Computed values

the reaction CH3* → CH2* + H* on Si-terminated tetragonal WSi2(112)
functional: r2SCAN+rVV10//rev-vdW-DF2
remark: not checked against measurements; the surface itself rearranges
reaction energy with each species adsorbed separately: 0.34 eV

reaction Mo(CH3)Cp2Cl* → MoCp2Cl* + CH3* on Mo(110)
functional: r2SCAN+rVV10//rev-vdW-DF2
remark: this method puts whole depositions too far uphill
reaction energy with each species adsorbed separately: -0.39 eV

clean W(110) surface, reaction MoCp2H2 → MoH(C5H5)2* + H* (MoCp2H2 = bis(cyclopentadienyl)dihydridomolybdenum) at a full inhibitor layer of aniline (bound by aniline → C6H6N* + ½ H2; 2.0 per nm²), less one molecule per cell,, 1.48 nm² surface unit cell
functional: rev-vdW-DF2//r2SCAN+rVV10
remark: not checked against measurements
energy change of reaction from isolated reactants to adsorbed products: -4.19 eV

methyl-functionalized amorphous SiO2 (model of SiOCH) with 2.8 Si-CH3/nm² and 1.4 OH/nm², reaction O-H* + Mo(cht)(CO)3 → O-Mo(CO)3(cht·H)* (Mo(cht)(CO)3 = tricarbonyl(cycloheptatriene)molybdenum), 1.45 nm² surface unit cell
functional: rev-vdW-DF2//r2SCAN+rVV10
remark: not checked against measurements; a structure isn't fully relaxed; one patch of a glass that a learned potential made; the slab may have a lower form
energy change of reaction from isolated reactants to adsorbed products: -0.48 eV

dissociation of adsorbed CH3CH2C into CH3CHC* and H* on Si-terminated TaSi2(10-12)
functional: optB88-vdW//rev-vdW-DF2
remark: not checked against measurements
reaction energy with each species adsorbed separately: 0.13 eV

*CH3CH2NHCH3 → *CH3CHNHCH3 + *H over Rh(111)
functional: rev-vdW-DF2
remark: not checked against measurements
reaction energy with each species adsorbed separately: -0.22 eV

reaction Ru(C6H6)(chd)* + O* → Ru(cyclo[CCHCHCHCHCH])(chd)* + OH* on Ru(0001), chd: 1,3-cyclohexadiene
functional: r2SCAN+rVV10//rev-vdW-DF2
remark: this method puts whole depositions too far uphill
reaction energy with each species adsorbed separately: -1.77 eV

Si0.5Ge0.5(100)-(2×1), with one F on each dimer atom, etch step (*Ge)2(*SiF)GeF + F(g) → (*Ge)(*SiF)GeF2 + *Ge• (F• breaking the Ge-Ge back bond), 1.22 nm² cell
functional: HSE06-D3(BJ)//r2SCAN+rVV10 with a ωB97M-V cluster correction
remark: not checked against measurements; its electronic state is in doubt; one random arrangement of the alloy
product energy with respect to the separated reactants: -2.97 eV

decomposition of chemisorbed or physisorbed N(CH3)2 to surface-bound CH3NCH2 and H on Al/Rh-terminated RhAl(110)
functional: rev-vdW-DF2
remark: not checked against measurements
reaction energy with each species adsorbed separately: -0.07 eV

*CHCHCCH → *CHCCHC + *H over Ir(211)
functional: RPBE//rev-vdW-DF2
remark: not checked against measurements
reaction energy with each species adsorbed separately: -0.08 eV

decomposition of chemisorbed or physisorbed CH3N(C)CH3 to surface-bound CH3N(C)CH2 and H on Al/Co-terminated CoAl(110)
functional: optB88-vdW//rev-vdW-DF2
remark: not checked against measurements
reaction energy with each species adsorbed separately: 0.41 eV

Ru(CH3C(CH2)CH3)Cl(CO)3(ad) → RuCl(CO)3(ad) + CH3C(CH2)CH3(ad) on RuAl(100) (Al-terminated)
functional: optB88-vdW//rev-vdW-DF2
remark: this method puts whole depositions too far uphill
reaction energy with each species adsorbed separately: -0.58 eV

Cu2O(100) surface bearing 5.6 bridging OH groups per nm², representing the native oxide of copper, reaction O-H* + Hf(NEtMe)4 → O-Hf(NEtMe)3* + HNEtMe (Hf(NEtMe)4 = tetrakis(ethylmethylamido)hafnium), 1.43 nm² surface unit cell
functional: HSE06-D3(BJ)//r2SCAN+rVV10
remark: not checked against measurements
energy change of reaction from isolated reactants to adsorbed products: -2.45 eV
reaction energy to the fully separated products, referenced to the separated reactants: -2.04 eV
ΔE_des (gaseous product): 0.41 eV

dissociation of adsorbed SiF3I into SiF3* and I* on Si-terminated CoSi2(111)
functional: r2SCAN+rVV10//rev-vdW-DF2
remark: not checked against measurements
reaction energy with each species adsorbed separately: -1.59 eV

amorphous HfO2 film surface with an areal OH density of 6.7/nm², reaction O-H* + Hf(NMe2)4 → O-Hf(NMe2)3* + HNMe2 (Hf(NMe2)4 = tetrakis(dimethylamido)hafnium) at a full inhibitor layer of pivalic acid (bound by tBuCOOH + OH* → C5H9O2* + H2O; 3.3 per nm²), 1.19 nm² surface unit cell
functional: rev-vdW-DF2//r2SCAN+rVV10
remark: not checked against measurements; a surface atom is drawn up, over an unknown barrier; one patch of a glass that a learned potential made
energy change of reaction from isolated reactants to adsorbed products: 1.05 eV
reaction energy to the fully separated products, referenced to the separated reactants: 1.06 eV

reaction Si2H6* → 2 SiH3* on Si-terminated ZrSi2(021) (axes c < a < b)
functional: RPBE//rev-vdW-DF2
remark: not checked against measurements; a pose with a barely broken bond is lower
reaction energy with each species adsorbed separately: -1.82 eV